Computed values

Calculations on Mg2SeTe (space group P4/mmm) with PBEsol yield a C33 of 112.1 GPa, a C44 of 34.37 GPa, a ν_VRH of 0.229, a polycrystalline longitudinal sound velocity of 4.798 km s⁻¹, an aggregate shear-wave velocity V_S of 2.846 km s⁻¹ and an elastic Debye temperature θ_D of 329.4 K.
Calculations on ordered Ti₂Ge₀.₅Si₀.₅ (space group P4/mcc, No. 124) with PBEsol yield a C33 of 298.9 GPa, a C44 of 125.9 GPa, a ν_VRH of 0.213, a polycrystalline longitudinal sound velocity of 7.320 km s⁻¹, an aggregate shear-wave velocity V_S of 4.421 km s⁻¹ and an elastic Debye temperature θ_D of 584.1 K.
With PBEsol, we obtain for Hf4SnC2Se (space group P-6m2) a C33 of 295.4 GPa, a C44 of 121.5 GPa, a ν_VRH of 0.227, a polycrystalline longitudinal sound velocity of 4.980 km s⁻¹, an aggregate shear-wave velocity V_S of 2.961 km s⁻¹ and an elastic Debye temperature θ_D of 385.4 K.
With LDA, we obtain for Cs₂K₂ZnSb₂ (space group R3̄m, No. 166) a C33 of 38.07 GPa, a C44 of 4.61 GPa, a ν_VRH of 0.299, a polycrystalline longitudinal sound velocity of 2.636 km s⁻¹, an aggregate shear-wave velocity V_S of 1.412 km s⁻¹ and an elastic Debye temperature θ_D of 134.6 K.